First-principles data

hybrid DFT (HSE06) run on Ta2TiCo9 (space group P-3m1), +3% biaxial strain in the (0001) plane, other dimensions held finished: density of states within about 0.4 eV of the Fermi energy = 0.272 states/eV per atom, ΔE vs. the undeformed cell = 38.79 meV per atom, mean in-plane stress (negative in compression) = 16.89 GPa
AM05 run on Ba2GaO3Cl (space group P4/nmm) finished: conduction-band effective mass = 0.36 m₀
hybrid DFT (HSE06) run on AgGaTe2 (silver gallium ditelluride) (space group R-3m), on the lattice of InGaTe2 finished: density of states within about 0.2 eV of the Fermi energy = 0.464 states/eV per atom, avg. Fermi velocity v_F = 5.502 10⁵ m/s
DFT (PBEsol) run on Ca2Mg4PdPt3 (space group Amm2) finished: formation energy = -0.68 eV/atom